First-principles data

Within r2SCAN meta-GGA, a dilute Pb solute in Nb2C [P-3m1] is found to have a Nb-site substitutional solution enthalpy of Pb of 3.44 eV, a heat of solution of lead on the niobium sublattice at the solubility limit of 3.44 eV, a change in supercell volume on replacing one niobium atom with lead of 5.3 Å3 and a solute–vacancy binding energy of Pb substituting for Nb of 1.84 eV.
La2PtO4 [Cmce] was studied in HSE06 hybrid DFT, where its theoretical smallest direct gap equals 1.95 eV.
an orthorhombic Cr2B3(131) slab [Cmcm] was studied in r2SCAN meta-GGA, where its E_vac − EF equals 4.96 eV.
monoclinic WTe4Cl6 [C2/c] was studied in r²SCAN+rVV10, where its density equals 4.60 g cm⁻³, its energy above the convex hull of competing phases equals 5 meV atom⁻¹ and its E_coh equals 3.10 eV per atom.
Within r2SCAN meta-GGA, a monoclinic SmNi2Sn2(102) slab [P2_1/m] (spin polarisation off) is found to have an E_vac − EF of 4.09 eV.
Within r2SCAN meta-GGA, the (310) surface of Sr5Fe5O14 [C2/m] is found to have an E_vac − EF of 4.88 eV.
trigonal Ti8O [P-3m1] was studied in r2SCAN meta-GGA, where its average volume per atom equals 15.6 Å3/atom.
Within r²SCAN+rVV10, orthorhombic CdSiN2 [Pna2_1] is found to have an average volume per atom of 11.8 Å3/atom.